compound  space group  system  functional  remark  result
Fe3Co2Pd  P4/mmm  -  optB88-vdW  doubtful: it includes the strain energy of another functional's geometry  formation energy 0.0 eV atom⁻¹
Hf2S6Se2SnTi  No. 8  -  r2SCAN+D3(BJ)  -  DOS near EF (about ±0.4 eV) 0.137 states/eV per atom; formation energy referenced to the Pm phases of HfTiS3Se and HfSnS3Se 16.69 meV atom⁻¹
Co3Fe2  No. 166  (10-11) face, thickness t = 6.4 Å  BEEF-vdW  not the ground state  calculated energy gap 0.0 eV
SrCaSCl2  P2/m  -  vdW-DF-C09  -  hole conductivity effective mass (directional harmonic mean) 1.003 m0; Voigt–Reuss–Hill shear modulus 15.69 GPa; polycrystalline Young's modulus (Hill) 39.80 GPa; largest normal-mode wavenumber at the simulation cell's Brillouin-zone center 267.8 cm⁻¹; formation energy referenced to the R-3m phases of Ca2SCl2 and Sr2SCl2 7.469 meV atom⁻¹; VRH Poisson's ratio 0.268
Ge3PbTe12  No. 139  -  DFT-PBEsol  -  V/N 30 Å³ per atom
Mn8NbRu3  No. 156  neutral missing manganese atom (site 1 of 4), 36 atoms per supercell, pure elements as reference  DFT-HSE06  doubtful: it includes the strain energy of another functional's geometry  E_f 0.2 eV
Ca3TaN3  Cmcm  (001) surface, 7.6 Å film  BLYP  -  electron affinity χ 1.8 eV
IrLi2Si3  No. 194  neutral silicon-on-lithium antisite defect, periodic cell with 36 atoms  DFT-r2SCAN  -  DOS near EF (about ±0.4 eV) 0.181 states/eV per atom